Within rev-vdW-DF2, the band of the bend of CH bonded to two C and Ru (mixed with the C-C stretch of CH bonded to two C and Ru; the 2nd highest in wavenumber of 3 such; 3 modes per cell) at the reacting site before the step O-Ru(EtCp)* + N2H4 → O-Ru(NHNH2)* + EtCpH (earlier: Ru(EtCp)(dmpd) binds at O-H and loses dmpd as Hdmpd; dmpd = 2,4-dimethylpentadienyl) on SiO<sub>2</sub>(101) (α-cristobalite, 4.9 single silanols/nm²) (in-plane cell area of 1.6 nm²) (remark: not checked against measurements) is found to have an infrared intensity (per cell, field normal to the surface) of 11 km/mol.